DFT results

a-InGaZnO₄ (cooling rate 270 K/ps), O atom (bonded to 1 In, 2 Ga and 1 Zn; 2.40 Å from the defect) at an O vacancy (charge +2; the missing O was bonded to 1 Ga and 2 Zn; nearest metals Ga at 2.0 Å, Ga at 3.0 Å, Zn at 3.0 Å, Zn at 3.0 Å and Ga at 3.1 Å)
functional: r²SCAN
remark: not checked against measurements; a learned potential made the glass; includes a lasting rearrangement of the glass; without the cell's charged background, about 0.2 eV higher per unit of positive charge; with the core hole its sign may differ
initial-state O 1s binding-energy shift (relative to its element's mean in the defect-free film): 0.86 eV
initial-state O 1s binding-energy shift (relative to the same atom without the defect): 0.41 eV